Simulation summary

| Crystal | System | Theory | Remark | Computed change in the band gap (undoped host with as many holes in jellium) [eV] | Optical effective mass (undoped host with as many holes in jellium) [m_e] | Unscreened plasma energy (undoped host with as many holes in jellium) [eV] |
|---|---|---|---|---|---|---|
| BAs (F-43m) with Be on 1.56% of the B sites (5.7×10²⁰ cm⁻³) | periodic array of neutral dopants, at the undoped r2SCAN lattice, no spin-orbit coupling | r2SCAN | the same calculation in HSE06 missed its lab check | 0.009 | 0.327 | 1.55 |